DD-PBE0 on HSE06 geometries predicts that a tin atom occupying an yttrium lattice site in cubic yttrium oxide (Ia3̄, cubic) (charge -2, spin 1/2, on the Y site with 6 O at a mean 2.28 Å, about C3 symmetry, nucleus: Y with 6 O at 2.25 to 2.32 Å, 5.9 Å from the atom with the most spin, mean of 3 alike) (remark: this charge is never the stable one; the isotropic part lacks core polarization) has an isotropic HFCC of ⁸⁹Y of -0.71 MHz and a ⁸⁹Y dipolar hyperfine coupling constant T (A∥ = A_iso + 2T) of -0.10 MHz.
PBEsol on HSE06 geometries predicts that Y on Hf's site in HfZrO4 (Pc) (polar orthorhombic phase, Hf and Zr in alternate (001) planes, charge +1, spin 1, about C1 symmetry, nucleus: Y with 7 O at 2.15 to 2.40 Å, part of the defect, 4.63 Å from the atom with the most spin) (remark: a lower, rearranged state exists; the defect's images may have set the spin's place; the isotropic part lacks core polarization) has an isotropic HFCC of ⁸⁹Y of -0.64 MHz and a ⁸⁹Y dipolar hyperfine coupling constant T (A∥ = A_iso + 2T) of -0.55 MHz.
DD-PBE0 on HSE06 geometries predicts that an yttrium atom occupying a lanthanum lattice site in hexagonal lanthanum oxide (charge +1, spin 1/2, about C1 symmetry, nucleus: Y with 7 O at 2.19 to 2.92 Å, part of the defect, 2.92 Å from the atom with the most spin) (remark: the isotropic part lacks core polarization) has an isotropic HFCC of ⁸⁹Y of 5.60 MHz and a ⁸⁹Y dipolar hyperfine coupling constant T (A∥ = A_iso + 2T) of -0.33 MHz.
DD-PBE0 on HSE06 geometries gives Y on Hf's site next to interstitial Cu in monoclinic HfO2 (P21/c) (charge +1, spin 1/2, about C1 symmetry, nucleus: Y with 7 O at 2.16 to 2.34 Å, part of the defect, 3.0 Å from the atom with the most spin) (remark: hardly checked against measurements for such a metal; the isotropic part lacks core polarization) an isotropic HFCC of ⁸⁹Y of 1.09 MHz and a ⁸⁹Y dipolar hyperfine coupling constant T (A∥ = A_iso + 2T) of 0.05 MHz.